Simulation summary

Cu2 Hg1 Se1 Sn1 Te3 (Ama2) was studied in PET-OMat-S (machine-learned potential), where its shear modulus (VRH average) equals 17.93 GPa, its Young's modulus (Voigt–Reuss–Hill average) equals 47.48 GPa, its ν_H equals 0.324, its longitudinal wave velocity of the polycrystalline aggregate equals 3.294 km s⁻¹, its v_t (polycrystal) equals 1.681 km s⁻¹ and its θ_D from the mean sound velocity equals 181.1 K.